Computed values

| Compound | Space group | Case | Functional | Remark | Result |
|---|---|---|---|---|---|
| ZnPt3Sr2Ge4 | P-4m2 | (001) facet, top layer a half-occupied layer of Sr, then Pt | r2SCAN meta-GGA | - | E_vac − EF 2.11 eV |
| half-Heusler BiNiDy | - | (100) facet, top layer DyBi, then Ni, from the bulk band edges | HSE06 hybrid DFT | 4f levels left out | ionization energy 3.39 eV |
| MgCdO2 | Cm | interstitial O | r²SCAN with HSE06 band edges | - | ZPL of the conduction-band-to-defect transition (initial charge state +1) 1.71 eV; reorganization energy for electron capture by the q = +1 defect 1.26 eV |
| rutile-type PdF2 | P42/mnm | (102) surface, ending in F over Pd, from the bulk band edges | r2SCAN meta-GGA | - | ionization energy 6.79 eV |
| NaH2Cl | Cmcm | - | r²SCAN+rVV10 | - | V/N 15.6 Å3/atom |
| CaGa2As2 | R-3m | (10-11) surface, ending in half a plane of Ca over As, from the bulk band edges | r2SCAN meta-GGA | - | EA 2.41 eV |
| maricite-type VMgAgO4 | - | H in an interstitial position | r²SCAN with HSE06 band edges | - | PL FWHM (300 K, hole capture, initial charge 0) 0.58 eV |
| ZnBa2O2F2 | I4/mmm | (001) facet, top layer F, then Ba | r2SCAN meta-GGA | - | Δz of surface F (positive away from the slab center) -0.10 Å |
| U(BH4)4 | Cmcm | (100) surface, ending in 2 H over H, B, H (out of 3 H) and 2 H, from the bulk band edges | r²SCAN+rVV10 | - | ionization energy 7.64 eV |
| Ba3Te2O9 | P63/mmc | F on O's site, site 12k at 0.16 0.33 0.09 | r²SCAN with HSE06 band edges | - | (+/-) level relative to the valence band maximum 2.81 eV; (+/-) level's depth below the conduction band minimum 1.68 eV |
| RhMgSr2O6 | I4/m | (101) facet, top layer a half-occupied layer of Mg, then O, from the bulk band edges | r2SCAN meta-GGA | - | EA 4.21 eV |
| Sc4HfN5 | Immm | neutral Hf vacancy, Hf-rich | r2SCAN meta-GGA | - | defect formation energy without geometry optimisation 7.49 eV; net moment change 0.0 μB |
| InNdBaO4 | P2_1/c | (10-1) facet, top layer O, then O and BaInO | r2SCAN meta-GGA | - | Δz of surface O (positive away from the slab center) -0.05 Å |
| La2O6S | C2/c | native O interstitial | r²SCAN with HSE06 band edges | - | FWHM at 300 K of the luminescence from electron capture by a centre of charge -1 0.84 eV |
| SiP2O7 | P6_3/m | F substitutional on O, site multiplicity 12, Wyckoff letter i, coordinates 0.06, 0.33, 0.09 | HSE06 hybrid DFT | - | (+/-) level relative to the valence band maximum 4.46 eV; (+/-) level's depth below the conduction band minimum 3.72 eV |
| Ga2ZnSe4 | P-42m | Zn-on-Ga antisite defect, growth conditions giving the lowest defect formation energy | r²SCAN with HSE06 band edges | further charges may be stable | formation energy (EF = Eg/2) 0.31 eV |